{"formula": "SnW₂O₈", "sg": "P2/c", "case": "119Sn nuclear gamma resonance (NGR) spectrum", "xc": "r2SCAN", "Sn isomer shift relative to CaSnO₃ or SnO₂ [mm/s]": -0.01, "quadrupole splitting ΔEQ of Sn [mm/s]": 0.58, "Vzz at the Sn nucleus [×10²¹ V/m²]": -6.96, "asymmetry parameter of the electric field gradient at Sn": 0.25}
{"formula": "Cs4Au7Sn2", "sg": "R-3m", "case": "119Sn Mössbauer spectrum", "xc": "r2SCAN", "Sn isomer shift relative to CaSnO₃ or SnO₂ [mm/s]": 1.84, "quadrupole splitting ΔEQ of Sn [mm/s]": -0.59, "Vzz at the Sn nucleus [×10²¹ V/m²]": 7.17, "asymmetry parameter of the electric field gradient at Sn": 0.00}
{"formula": "Y₂RhSn", "sg": "P4/mmm", "case": "119Sn nuclear gamma resonance (NGR) spectrum", "xc": "r2SCAN", "Sn isomer shift relative to CaSnO₃ or SnO₂ [mm/s]": 2.06, "quadrupole splitting ΔEQ of Sn [mm/s]": 1.40, "Vzz at the Sn nucleus [×10²¹ V/m²]": -16.9, "asymmetry parameter of the electric field gradient at Sn": 0.00}
{"formula": "BaBi₂SnS₆", "sg": "R3", "case": "119Sn nuclear gamma resonance (NGR) spectrum", "xc": "r2SCAN+rVV10", "Sn isomer shift relative to CaSnO₃ or SnO₂ [mm/s]": 1.14, "quadrupole splitting ΔEQ of Sn [mm/s]": 0.05, "Vzz at the Sn nucleus [×10²¹ V/m²]": -0.65, "asymmetry parameter of the electric field gradient at Sn": 0.00}
{"formula": "Pd₂SnAs", "sg": "P2₁/c", "case": "119Sn nuclear gamma resonance (NGR) spectrum", "xc": "r2SCAN", "Sn isomer shift relative to CaSnO₃ or SnO₂ [mm/s]": 2.02, "quadrupole splitting ΔEQ of Sn [mm/s]": 0.74, "Vzz at the Sn nucleus [×10²¹ V/m²]": -8.16, "asymmetry parameter of the electric field gradient at Sn": 0.79}
{"formula": "CsKSnSe2S", "sg": "C2/m", "case": "119Sn Mössbauer spectrum", "xc": "r2SCAN+rVV10", "Sn isomer shift relative to CaSnO₃ or SnO₂ [mm/s]": 1.42, "quadrupole splitting ΔEQ of Sn [mm/s]": 1.20, "Vzz at the Sn nucleus [×10²¹ V/m²]": -12.8, "asymmetry parameter of the electric field gradient at Sn": 0.93}
{"formula": "BaSnS3", "sg": "Pnma", "case": "119Sn Mössbauer spectrum", "xc": "r2SCAN+rVV10", "Sn isomer shift relative to CaSnO₃ or SnO₂ [mm/s]": 1.16, "quadrupole splitting ΔEQ of Sn [mm/s]": 0.72, "Vzz at the Sn nucleus [×10²¹ V/m²]": -8.34, "asymmetry parameter of the electric field gradient at Sn": 0.51}
{"formula": "Y5Au2Sn", "sg": "I4/mcm", "case": "119Sn Mössbauer spectrum", "xc": "r2SCAN", "Sn isomer shift relative to CaSnO₃ or SnO₂ [mm/s]": 1.70, "quadrupole splitting ΔEQ of Sn [mm/s]": 0.42, "Vzz at the Sn nucleus [×10²¹ V/m²]": -5.03, "asymmetry parameter of the electric field gradient at Sn": 0.00}
{"formula": "Pt₆Sn₂B", "sg": "C2/m", "case": "119Sn nuclear gamma resonance (NGR) spectrum", "xc": "r2SCAN", "Sn isomer shift relative to CaSnO₃ or SnO₂ [mm/s]": 1.65, "quadrupole splitting ΔEQ of Sn [mm/s]": -0.46, "Vzz at the Sn nucleus [×10²¹ V/m²]": 5.15, "asymmetry parameter of the electric field gradient at Sn": 0.72}
{"formula": "Bi₂CuSnS₅", "sg": "Cmc2₁", "case": "119Sn nuclear gamma resonance (NGR) spectrum", "xc": "r2SCAN", "Sn isomer shift relative to CaSnO₃ or SnO₂ [mm/s]": 2.79, "quadrupole splitting ΔEQ of Sn [mm/s]": -0.27, "Vzz at the Sn nucleus [×10²¹ V/m²]": 3.22, "asymmetry parameter of the electric field gradient at Sn": 0.36}
{"formula": "Ca8Ir2Sn", "sg": "C2", "case": "119Sn Mössbauer spectrum", "xc": "r2SCAN", "Sn isomer shift relative to CaSnO₃ or SnO₂ [mm/s]": 2.05, "quadrupole splitting ΔEQ of Sn [mm/s]": -0.81, "Vzz at the Sn nucleus [×10²¹ V/m²]": 9.01, "asymmetry parameter of the electric field gradient at Sn": 0.73}
{"formula": "stannic oxide (SnO₂)", "sg": "I4/m", "case": "119Sn nuclear gamma resonance (NGR) spectrum", "xc": "r2SCAN", "Sn isomer shift relative to CaSnO₃ or SnO₂ [mm/s]": 0.15, "quadrupole splitting ΔEQ of Sn [mm/s]": -0.66, "Vzz at the Sn nucleus [×10²¹ V/m²]": 7.74, "asymmetry parameter of the electric field gradient at Sn": 0.42}
{"formula": "Sn(OH)Cl3·3H2O", "sg": "P21/c", "case": "119Sn Mössbauer spectrum", "xc": "r2SCAN+rVV10", "Sn isomer shift relative to CaSnO₃ or SnO₂ [mm/s]": 0.34, "quadrupole splitting ΔEQ of Sn [mm/s]": -0.39, "Vzz at the Sn nucleus [×10²¹ V/m²]": 4.26, "asymmetry parameter of the electric field gradient at Sn": 0.85}
{"formula": "Sr₂Pt₂Sn", "sg": "C2/c", "case": "119Sn nuclear gamma resonance (NGR) spectrum", "xc": "r2SCAN", "Sn isomer shift relative to CaSnO₃ or SnO₂ [mm/s]": 1.75, "quadrupole splitting ΔEQ of Sn [mm/s]": -0.20, "Vzz at the Sn nucleus [×10²¹ V/m²]": 2.29, "asymmetry parameter of the electric field gradient at Sn": 0.52}
{"formula": "SrCu₉Sn₄", "sg": "I4/mcm", "case": "119Sn nuclear gamma resonance (NGR) spectrum", "xc": "r2SCAN", "Sn isomer shift relative to CaSnO₃ or SnO₂ [mm/s]": 1.62, "quadrupole splitting ΔEQ of Sn [mm/s]": -0.97, "Vzz at the Sn nucleus [×10²¹ V/m²]": 10.8, "asymmetry parameter of the electric field gradient at Sn": 0.72}
{"formula": "Mg₂Fe₃Sn", "sg": "R-3m", "case": "119Sn nuclear gamma resonance (NGR) spectrum", "xc": "r2SCAN", "Sn isomer shift relative to CaSnO₃ or SnO₂ [mm/s]": 1.60, "quadrupole splitting ΔEQ of Sn [mm/s]": 1.44, "Vzz at the Sn nucleus [×10²¹ V/m²]": -17.4, "asymmetry parameter of the electric field gradient at Sn": 0.00}
{"formula": "ScCoNiSn", "sg": "F-43m", "case": "119Sn nuclear gamma resonance (NGR) spectrum", "xc": "r2SCAN", "Sn isomer shift relative to CaSnO₃ or SnO₂ [mm/s]": 1.26, "quadrupole splitting ΔEQ of Sn [mm/s]": 0.00}
{"formula": "SnNbS₂", "sg": "P-6m2", "case": "119Sn nuclear gamma resonance (NGR) spectrum", "xc": "r2SCAN", "Sn isomer shift relative to CaSnO₃ or SnO₂ [mm/s]": 3.38, "quadrupole splitting ΔEQ of Sn [mm/s]": -2.61, "Vzz at the Sn nucleus [×10²¹ V/m²]": 31.4, "asymmetry parameter of the electric field gradient at Sn": 0.00}
{"formula": "CaPt₅Sn₂", "sg": "Immm", "case": "119Sn nuclear gamma resonance (NGR) spectrum", "xc": "r2SCAN", "Sn isomer shift relative to CaSnO₃ or SnO₂ [mm/s]": 1.53, "quadrupole splitting ΔEQ of Sn [mm/s]": -1.15, "Vzz at the Sn nucleus [×10²¹ V/m²]": 13.2, "asymmetry parameter of the electric field gradient at Sn": 0.59}
{"formula": "Rb₂PdSnBr₆", "sg": "Fm-3m", "case": "119Sn nuclear gamma resonance (NGR) spectrum", "xc": "r2SCAN+rVV10", "Sn isomer shift relative to CaSnO₃ or SnO₂ [mm/s]": 3.19, "quadrupole splitting ΔEQ of Sn [mm/s]": 0.16, "Vzz at the Sn nucleus [×10²¹ V/m²]": -1.92, "asymmetry parameter of the electric field gradient at Sn": 0.00}
{"formula": "ScInSn₂", "sg": "P4/mmm", "case": "119Sn nuclear gamma resonance (NGR) spectrum", "xc": "r2SCAN", "Sn isomer shift relative to CaSnO₃ or SnO₂ [mm/s]": 2.28, "quadrupole splitting ΔEQ of Sn [mm/s]": -0.96, "Vzz at the Sn nucleus [×10²¹ V/m²]": 11.5, "asymmetry parameter of the electric field gradient at Sn": 0.00}
{"formula": "Sc4Ru2PdSn", "sg": "R-3m", "case": "119Sn Mössbauer spectrum", "xc": "r2SCAN", "Sn isomer shift relative to CaSnO₃ or SnO₂ [mm/s]": 1.74, "quadrupole splitting ΔEQ of Sn [mm/s]": -0.01, "Vzz at the Sn nucleus [×10²¹ V/m²]": 0.121, "asymmetry parameter of the electric field gradient at Sn": 0.00}
{"formula": "MgCdSnCl6", "sg": "P-31c", "case": "119Sn Mössbauer spectrum", "xc": "r2SCAN+rVV10", "Sn isomer shift relative to CaSnO₃ or SnO₂ [mm/s]": 4.40, "quadrupole splitting ΔEQ of Sn [mm/s]": 0.02, "Vzz at the Sn nucleus [×10²¹ V/m²]": -0.26, "asymmetry parameter of the electric field gradient at Sn": 0.00}
{"formula": "Rh₃SnB", "sg": "I4/mcm", "case": "119Sn nuclear gamma resonance (NGR) spectrum", "xc": "r2SCAN", "Sn isomer shift relative to CaSnO₃ or SnO₂ [mm/s]": 1.49, "quadrupole splitting ΔEQ of Sn [mm/s]": 0.88, "Vzz at the Sn nucleus [×10²¹ V/m²]": -10.6, "asymmetry parameter of the electric field gradient at Sn": 0.00}
{"formula": "PdCuSn", "sg": "I4mm", "case": "119Sn nuclear gamma resonance (NGR) spectrum", "xc": "r2SCAN", "Sn isomer shift relative to CaSnO₃ or SnO₂ [mm/s]": 1.81, "quadrupole splitting ΔEQ of Sn [mm/s]": 1.11, "Vzz at the Sn nucleus [×10²¹ V/m²]": -13.4, "asymmetry parameter of the electric field gradient at Sn": 0.00}
{"formula": "TiPd9Sn2", "sg": "P4/mmm", "case": "119Sn Mössbauer spectrum", "xc": "r2SCAN", "Sn isomer shift relative to CaSnO₃ or SnO₂ [mm/s]": 1.70, "quadrupole splitting ΔEQ of Sn [mm/s]": -0.05, "Vzz at the Sn nucleus [×10²¹ V/m²]": 0.64, "asymmetry parameter of the electric field gradient at Sn": 0.00}
{"formula": "Cs₂SnTe₃", "sg": "P-1", "case": "119Sn nuclear gamma resonance (NGR) spectrum", "xc": "r2SCAN+rVV10", "Sn isomer shift relative to CaSnO₃ or SnO₂ [mm/s]": 1.75, "quadrupole splitting ΔEQ of Sn [mm/s]": 1.03, "Vzz at the Sn nucleus [×10²¹ V/m²]": -11.0, "asymmetry parameter of the electric field gradient at Sn": 0.92}
{"formula": "ordered SnAs₀.₅P₀.₅", "sg": "R-3m", "case": "119Sn nuclear gamma resonance (NGR) spectrum", "xc": "r2SCAN", "Sn isomer shift relative to CaSnO₃ or SnO₂ [mm/s]": 2.48, "quadrupole splitting ΔEQ of Sn [mm/s]": 0.00}
{"formula": "Ti2MoSn", "sg": "P4/mmm", "case": "119Sn Mössbauer spectrum", "xc": "r2SCAN", "Sn isomer shift relative to CaSnO₃ or SnO₂ [mm/s]": 1.64, "quadrupole splitting ΔEQ of Sn [mm/s]": 0.71, "Vzz at the Sn nucleus [×10²¹ V/m²]": -8.53, "asymmetry parameter of the electric field gradient at Sn": 0.00}
{"formula": "SrPt2InSn", "sg": "P21/m", "case": "119Sn Mössbauer spectrum", "xc": "r2SCAN", "Sn isomer shift relative to CaSnO₃ or SnO₂ [mm/s]": 1.78, "quadrupole splitting ΔEQ of Sn [mm/s]": 0.65, "Vzz at the Sn nucleus [×10²¹ V/m²]": -7.31, "asymmetry parameter of the electric field gradient at Sn": 0.65}
{"formula": "Ag₃Sn₃Se₈", "sg": "R-3m", "case": "119Sn nuclear gamma resonance (NGR) spectrum", "xc": "r2SCAN+rVV10", "Sn isomer shift relative to CaSnO₃ or SnO₂ [mm/s]": 1.53, "quadrupole splitting ΔEQ of Sn [mm/s]": -0.45, "Vzz at the Sn nucleus [×10²¹ V/m²]": 5.37, "asymmetry parameter of the electric field gradient at Sn": 0.29}
{"formula": "Ag3SnAs7", "sg": "P21/m", "case": "119Sn Mössbauer spectrum", "xc": "r2SCAN", "Sn isomer shift relative to CaSnO₃ or SnO₂ [mm/s]": 2.03, "quadrupole splitting ΔEQ of Sn [mm/s]": 0.92, "Vzz at the Sn nucleus [×10²¹ V/m²]": -10.8, "asymmetry parameter of the electric field gradient at Sn": 0.43}